Calculated properties

| crystal | system | theory | remark | result |
|---|---|---|---|---|
| V_O–N complex (2 N in place of 2 O next to the vacancy) near the a-SiO$_{2}$/a-InGaZnO$_{4}$ interface in model 2 | 0.5 Å into the amorphous InGaZnO4 from interface 1 | DFT-HSE06 | one site in one model; includes a wider rearrangement of the stack; a lower structure may be missing; not checked against measurements | passivation energy relative to N$_{2}$ and O$_{2}$ molecular reservoirs (negative = exothermic), E$_{F}$ at midgap of amorphous InGaZnO$_{4}$ 9.20 eV |
| vacant O site with 2 N occupying 2 adjacent O sites, near the amorphous Al$_{2}$O$_{3}$/amorphous In$_{3}$GaZn$_{2}$O$_{8}$ interface | 0.4 Å into the amorphous Al2O3 from interface 1 | DFT-r2SCAN | one site in one model; a lower structure may be missing; not checked against measurements | passivation energy relative to N$_{2}$ and O$_{2}$ molecular reservoirs (negative = exothermic), E$_{F}$ at midgap of amorphous In$_{3}$GaZn$_{2}$O$_{8}$ 9.22 eV |
| vacant O site with 2 N occupying 2 adjacent O sites, near the amorphous HfO$_{2}$/amorphous In$_{2}$O$_{3}$ interface | 5.4 Å into the amorphous HfO2 from interface 1 | DFT-HSE06 | one site in one model; a nearby site is lower; a lower state of another sort isn't counted; a lower structure may be missing; the defect moves or rebonds away from this site; includes a wider rearrangement of the stack; an unsure charge correction; not checked against measurements | passivation energy relative to N$_{2}$ and O$_{2}$ molecular reservoirs (negative = exothermic), E$_{F}$ at midgap of amorphous In$_{2}$O$_{3}$ 4.50 eV |
| an O vacancy with 2 N in place of 2 O beside it near the interface of amorphous HfO2 on amorphous InGa3Zn2O8 | 0.2 Å into the amorphous HfO2 from interface 1 | DFT-r2SCAN | one site in one model; includes a wider rearrangement of the stack; a lower structure may be missing; the defect moves or rebonds away from this site; not checked against measurements | passivation energy relative to N$_{2}$ and O$_{2}$ molecular reservoirs (negative = exothermic), E$_{F}$ at midgap of amorphous InGa$_{3}$Zn$_{2}$O$_{8}$ 7.45 eV |